With r2SCAN+D3, we obtain for non-crystalline Se₀.₆₆As₀.₃₄ (remark: a learned potential made the glass) a formation energy per atom (ΔE_f) of -0.014 eV/atom. Calculations on non-crystalline Al₀.₅₇Y₀.₃₂Si₀.₁₁O₁.₅₅ with DFT (r2SCAN) (remark: a learned potential made the glass) yield a formation energy per atom (ΔE_f) of -3.329 eV/atom. With DFT (r2SCAN), we obtain for non-crystalline silicon yttrium lanthanum oxynitride (Si₀.₇₉Y₀.₁₆La₀.₀₅O₁.₆₂₄N₀.₁₈) (remark: a learned potential made the glass) a formation energy per atom (ΔE_f) of -2.849 eV/atom. Calculations on non-crystalline silicon aluminum oxynitride (Si₀.₅₁Al₀.₄₉O₀.₉₉N₀.₅₁) with DFT (r2SCAN) (remark: a learned potential made the glass) yield a formation energy per atom (ΔE_f) of -2.297 eV/atom. Calculations on non-crystalline Si₀.₅₆Mg₀.₃₉Al₀.₀₅O₁.₅₉ with DFT (r2SCAN) (remark: a learned potential made the glass) yield a formation energy per atom (ΔE_f) of -2.942 eV/atom. Calculations on non-crystalline silicon aluminum oxynitride (Si₀.₈₄Al₀.₁₆O₁.₄₂N₀.₃₃₃) with DFT (r2SCAN) (remark: a learned potential made the glass) yield a formation energy per atom (ΔE_f) of -2.513 eV/atom. With r2SCAN+D3, we obtain for non-crystalline Se₀.₇₄As₀.₂₆ (remark: a learned potential made the glass) a formation energy per atom (ΔE_f) of 0.023 eV/atom. With DFT (r2SCAN), we obtain for non-crystalline Si₀.₅₂Al₀.₁₉Sc₀.₁₉Ti₀.₁O₁.₈₁ (remark: a learned potential made the glass) a formation energy per atom (ΔE_f) of -3.096 eV/atom.